Calculated properties

harmonic transition-state theory on RPBE//rev-vdW-DF2 run on the reaction Mo(N(CH3)2)2* + H* → Mo(N(CH3)2)* + HN(CH3)2* on Mo(111) (remark: a lower minimum lies just before the saddle) finished: log10 of the forward reaction rate per site in s⁻¹ at unit coverages and 200 °C = -0.4, log10 of the forward reaction rate per site in s⁻¹ at unit coverages and 300 °C = 2.1, log10 of the forward reaction rate per site in s⁻¹ at unit coverages and 400 °C = 3.9
HSE06 on r²SCAN geometries run on amorphous In-Ga mixed oxide with a molar In-to-Ga ratio of 1:5, O atom (bonded to 2 In and 1 Ga; 2.82 Å from the defect) at interstitial H (charge -1; as H on metal; nearest metals Ga at 1.7 Å, In at 2.3 Å, Ga at 2.5 Å, In at 2.8 Å and In at 3.1 Å) (remark: such values missed their lab check; a learned potential made the glass; usually not the lowest form at this charge) finished: ¹⁷O quadrupolar coupling constant C_Q = 5.40 MHz
ωB97X-D3(BJ) run on gaseous SiBr(NMe2), name: bromo(dimethylamido)silicon finished: Hirshfeld charge of the silicon atom = 0.21 e, Hirshfeld charge of the bromine atom = -0.16 e, sum of Hirshfeld atomic charges in the dimethylamido ligand = -0.05 e
RPBE on r²SCAN+rVV10 geometries run on Mo/1H-MoS₂ monolayer with one upper-face S monovacancy (one Mo atom, no substrate) (remark: the same calculation in r2SCAN+rVV10 missed its lab check) finished: E_ads at the most favorable site, referenced to the isolated atom, positive for binding = 3.15 eV, transition-state energy for penetration relative to the free atom = 0.50 eV, energy relative to an adatom on the pristine sheet at its deepest site = -2.33 eV, saddle-point energy for permeation through the sheet, relative to an adatom on the pristine sheet = 1.32 eV
DFT-PBEsol run on hydroxylated monoclinic HfO2(-111), with 2.3 terminal OH and 2.3 bridging OH per nm², band of the bend of OH bonded to Hf (one mode per cell) at the reacting site before the step OH* + EtSH → SEt* + H2O, 1.3 nm² cell (remark: such values missed their lab check in r2SCAN+rVV10) finished: vibrational frequency in the harmonic approximation = 685 1/cm
DD-r²SCAN run on monoclinic ZrO2 (P21/c), Hg on Zr's site, net spin 0 μB at charge 0 and 1 μB at charge -1, in a metastable form at charge -1 (remark: one charge is never the lowest (negative U); such values missed their lab check) finished: classical (Franck-Condon) emission energy for radiative electron capture at charge 0 = 0.35 eV, vertical optical ionization energy, electron to the conduction band, initial charge state -1 = 3.44 eV
r²SCAN+rVV10//PBE0-D3(BJ) run on the gas-phase reaction Ir(cod)Cp → Ir(cod) + Cp, cod: 1,5-cyclooctadiene (remark: not checked against measurements) finished: enthalpy change for the reaction at 298 K = 455.0 kJ/mol
r²SCAN-D4/SMD//B3LYP-D4 run on F⁻-induced Si–O bond scission in the SiO₂ model cluster SiF₃-OSiF₃ in water, 3 additional explicit H₂O, etchant at 1 mol L⁻¹, associative reaction path (remark: this method missed its lab check) finished: G_rel of the 1st intermediate (adduct, T = 25 °C, referenced to separated reactants) = -50.4 kJ/mol, Gibbs free energy change ΔG on going from the separated reactants to the second TS (Si–O bond formation) at 25 °C = -38.7 kJ/mol, free energy of intermediate 2 (an adduct) with respect to the isolated reactants at 25 °C = -64.2 kJ/mol, ΔG(separated reactants → TS3, 25 °C) for Si–O cleavage coupled with 3 H transfers = -30.1 kJ/mol, Gibbs free energy of the product complex relative to the separated reactants at 25 °C = -53.2 kJ/mol
DFT-r2SCAN run on amorphous 4:2:3 indium-gallium-zinc oxide, O atom (bonded to 2 In and 2 Zn; 3.84 Å from the defect) at interstitial H (charge -1; as a hydroxyl; nearest metals Zn at 2.3 Å, Ga at 2.5 Å, Zn at 2.6 Å, In at 2.8 Å and Zn at 2.9 Å) (remark: such values missed their lab check; a learned potential made the glass; it may ionize in a larger cell; metals trap two of the electrons, and in HSE06 such forms are almost never as stable as charge +1; includes a lasting rearrangement of the glass) finished: ¹⁷O quadrupolar coupling constant C_Q = 2.38 MHz, quadrupole asymmetry parameter η = 0.33
HSE06 on r²SCAN geometries run on amorphous Ga2O3, O atom (bonded to 4 Ga at 1.89 to 2.22 Å), defect-free, quenched sample 3 (remark: such values missed their lab check; a learned potential made the glass) finished: ¹⁷O quadrupolar coupling constant C_Q = -2.58 MHz
PBE0-D3(BJ)//ωB97X-D3(BJ) run on vapor-phase conversion of SiCl₄ and Zn(C₂H₅)₂ into SiCl₃CH₂CH₃ and Zn(C₂H₅)Cl by exchange of ligands (remark: not checked against measurements) finished: enthalpy of activation at 298 K (singlet pathway, from separated reactants) = 82.3 kJ/mol
harmonic transition-state theory on optB88-vdW//rev-vdW-DF2 run on reaction NH* + O* → OH* + N* on Al-terminated γ-TiAl(110) (remark: the same calculation in rev-vdW-DF2 missed its lab check on barriers) finished: log10 of the forward reaction rate per site in s⁻¹ at unit coverages and 200 °C = 0.7, log10 of the forward reaction rate per site in s⁻¹ at unit coverages and 300 °C = 2.8, log10 of the forward reaction rate per site in s⁻¹ at unit coverages and 400 °C = 4.3, log₁₀(k_−1/s⁻¹), reverse step, per site with θ = 1 for each reacting adsorbate, T = 300 °C = 8.4
DFT-r2SCAN run on fcc Cu Σ5 (310)[001] symmetric tilt grain boundary with O segregant, interstitial solute, 4.95×10¹⁴ atoms/cm² finished: nearest-neighbour O–Cu spacing (minimum) = 1.93 Å, QTAIM (Bader) atomic charge of the O solute = -1.13 e, expansion normal to the boundary relative to the clean boundary = 0.50 Å
HSE06 on r²SCAN geometries run on an extra Zn atom in porous organosilicate glass (SiCOH) with two methyl groups to three Si, charge 0, mean over cells (remark: not checked against measurements; the glass is a bond-switching model) finished: migration barrier over 10 Å from the lowest-energy site = 0.04 eV
DFT (LDA) run on Ga-doped polar orthorhombic Hf₀.₅Zr₀.₅O₂ (Pca2₁) with Ga on 6.25% of cation sites and charge-compensating vacancies on 1.56% of O sites, (001) epitaxial film, biaxial strain of -1%, alloy modelled by one Hf₁₅Zr₁₅Ga₂O₆₃ SQS, spatially uniform switching via a tetragonal structure (remark: the same calculation in r2SCAN+rVV10 missed its lab check; real films switch at far lower fields) finished: intrinsic coercive field from the maximum slope of the switching path, forward = 8.8 MV/cm, intrinsic Ec from the steepest slope of the path (backward) = 5.4 MV/cm
r²SCAN+rVV10 run on hydrogen-covered 4H-SiC(0001), reaction SiH3(g) + H* → SiH4(g) (abstraction by a radical) at a surface Si atom, lateral cell area of 0.98 nm² finished: transition-state interatomic distance of the Si–H bond made in the reaction = 1.83 Å, d(Si–H) at the TS (bond cleaved) = 1.71 Å, lower bound on the magnitude of the imaginary frequency at the transition state = 773 1/cm
ωB97M-V/SMD//B3LYP-D4 run on Si-Br cleavage by HF(aq) in SiH₃-Br, 3 additional explicit H₂O, etchant at 1 mol L⁻¹, associative reaction path (remark: this method missed its lab check; the change with temperature is unreliable) finished: largest free energy barrier at 80 °C measured from the reactants or any preceding minimum = 33.7 kJ/mol, base-10 logarithm of the per-bond Eyring rate in s⁻¹ at 80 °C and an etchant concentration of 1 mol L⁻¹ = 7.9
r²SCAN+rVV10 run on rearranged form of bare β-Si3N4(0001), after replacing 2 N by 3 O at 2.7 places per nm², A = 1.50 nm² per surface cell (remark: a rebuilt layer, which a real surface needn't reach; from a provisional projection) finished: initial mean ICOHP of intact Si–N backbonds, surface Si later bonded to 1 added O = -7.81 eV, avg. ICOHP (Si–N back bonds, intact), after modification, surface Si bound to 1 added O = -8.25 eV
DFT-r2SCAN run on wurtzite GaN (P63mc), Ge on N's site, net spin 1 μB at charge 0 and 0 μB at charge -1 (remark: such energies were too low in their lab check) finished: classical (Franck-Condon) emission energy for radiative electron capture at charge 0 = 0.51 eV, vertical optical ionization energy, electron to the conduction band, initial charge state -1 = 1.46 eV, vertical luminescence energy for valence-band hole capture, initial defect charge -1 = 0.91 eV, vertical optical ionization energy, hole to the valence band, initial charge state 0 = 1.86 eV
r²SCAN-D4/SMD//B3LYP-D4 run on aqueous Si-N bond scission in SiF₃-N(SiH₃)₂ (a cluster representing silicon nitride) by H₃PO₄ in the presence of H₃O⁺, extra explicit H2O: 3, etchant: 1 mol/L, preassociated, mechanism: associative (remark: this method missed its lab check) finished: Gibbs free energy of the product complex relative to the separated reactants at 25 °C = -7.3 kJ/mol
rev-vdW-DF2 run on decomposition of surface-bound CF₂O to surface-bound CFO and fluorine adatom on Co(0001) finished: r(C···F) of the scissile bond in the transition structure = 1.66 Å, magnitude of the TS imaginary frequency with the slab atoms held fixed = 217 1/cm, net Bader charge of the adsorbate at the transition state = -0.96 e, zero-point energy correction to the forward activation energy = -0.03 eV
r²SCAN + a Boltzmann size-effect model run on purple plague (Al₂Au) (Fm-3m, No. 225), (001) single crystal, in-plane transport perpendicular to [110], fully diffuse surface scattering (p = 0) (remark: not checked against measurements; its bulk resistivity comes from a calculation that missed its lab check) finished: film resistivity ρ at t = 5 nm, T = 295 K = 15.1 micro-ohm cm, film resistivity ρ at t = 10 nm, T = 295 K = 11.1 micro-ohm cm, film resistivity ρ at t = 20 nm, T = 295 K = 8.63 micro-ohm cm
PW6B95-D3(BJ)//ωB97X-D3(BJ) run on the product complex of the gas-phase reaction Si(CH3)3(OCH3) + Si(OH)3(Si(OH)3) → Si(CH3)3(Si(OH)3) + Si(OH)3(OCH3), singlet; second reactant: a molecular model of an oxygen vacancy, which is an Si-Si bond; surface modeled: silica (remark: not checked against measurements) finished: ΔH(298 K) relative to separated reactants = -63.6 kJ/mol
transition-state theory on HSE06-D3(BJ)//r²SCAN+rVV10 run on model native oxide of Cu: Cu₂O(100), bridging OH coverage 5.6 per nm², reaction Ru(tmm)(CO)3 → Ru(tmm)(CO)2* + CO (Ru(tmm)(CO)3 = tricarbonyl(trimethylenemethane)ruthenium) at a full inhibitor layer of acetic acid (bound by AcOH + OH* → C2H3O2* + H2O; 5.6 per nm²), less one molecule per cell,, lateral cell area 1.43 nm², under 10 Pa of gas (remark: not checked against measurements; with estimated vibrations) finished: log10 k_fwd (k_fwd in s⁻¹, adsorbed reactant) at 250 °C = -15.1
B2GP-PLYP-D3(BJ)//ωB97X-D3(BJ) run on e + BCl₃(PH₃) → Cl + BCl₂(PH₃)+ + 2e (dissociative ionization, gas phase) (remark: not checked against measurements) finished: thermodynamic threshold (T = 0 K) = 10.48 eV
ωB97M-V/SMD//B3LYP-D4 run on aqueous-phase oxidation of Si(SiH₃)₂(OH)-SiH₃ (a model cluster for silicon) by HO₂⁻ at the Si-Si bond, multistep oxidation pathway, [etchant] = 1 M, without additional explicit water (remark: this method missed its lab check; the change with temperature is unreliable; with so few waters the separated reactants lie too high, so the etchant seems too reactive) finished: largest free energy barrier at 80 °C measured from the reactants or any preceding minimum = 39.2 kJ/mol, base-10 logarithm of the per-bond Eyring rate in s⁻¹ at 80 °C and an etchant concentration of 1 mol L⁻¹ = 7.1
r²SCAN+rVV10//rev-vdW-DF2 run on OH adsorbed on (110)-oriented, Al/Ni-terminated NiAl after prior adsorption of 10.7 O atoms per nm², lateral cell area: 0.94 nm² (remark: the same calculation in rev-vdW-DF2 missed its lab check on clean surfaces; the surface itself rearranges; an adsorbed state may be short-lived) finished: formation energy referenced to gas-phase H₂O and H₂ = -1.12 eV, coverage-induced change in adsorption energy from the clean surface (positive if weaker) = -0.31 eV
HSE06-D3(BJ)//r²SCAN+rVV10 run on HfF₄(100), ligand transfer F* + Hacac → acac* + HF, which hands acac to a top Hf atom (originally bonded to 6 F), A = 1.52 nm² per surface cell (remark: r2SCAN+rVV10 missed its lab check on barriers) finished: reaction barrier with respect to the adsorbed reactant = 0.66 eV, ETS relative to the separated reactants = -1.24 eV, ETS − E_products(ads) = 0.22 eV, overall activation barrier including product desorption (maximum energy increase from any state to a subsequent one) = 0.76 eV
PBE0-D3(BJ)//ωB97X-D3(BJ) run on e + CdH₂ → H + CdH+ + 2e (dissociative ionization, gas phase) (remark: not checked against measurements) finished: thermodynamic threshold (T = 0 K) = 10.53 eV
TASK on r²SCAN geometries run on heavily doped Si (Fd-3m) with N substituting for 1.85% of the host atoms (9.2×10²⁰ cm⁻³), ordered neutral dopants, r2SCAN lattice parameters of the pristine host, site symmetry 3m, spin-orbit coupling neglected (remark: not checked against measurements; another form is close in energy, and other methods may prefer it; other states lie between the host-like edges) finished: computed shift in bandgap energy from the undoped to the doped crystal (host-like band edges) = 0.042 eV
r²SCAN+rVV10 run on rutile TiO2 with 3 Sc for Ti and 1 interstitial Sc in 12 formula units, lowest arrangement found, stress-free, space group P1 (remark: not checked against measurements; the rutile cell can't hold a distortion that may lower it) finished: average bond length dav of Ti = 1.928 Å, shortest Ti bond length = 1.751 Å, effective coordination number (ECN) of titanium = 5.1, max. Ti displacement from ideal site = 0.41 Å, average bond length dav of Sc = 2.087 Å, shortest Sc bond length = 1.957 Å
scalar-relativistic r²SCAN run on neutral Cu atom interacting with a neutral As atom in vacuum, screened-to-unscreened ratio of the internuclear potential, for the lowest state found (remark: not checked against measurements) finished: screening function at an interatomic distance of 1.2 Å = 0.00311, screening function at an interatomic distance of 1.3 Å = 0.00201, screening function at an interatomic distance of 1.4 Å = 0.00125, screening function at an interatomic distance of 1.5 Å = 0.000717, screening function at an interatomic distance of 1.6 Å = 0.000339, screening function at an interatomic distance of 1.8 Å = -0.000109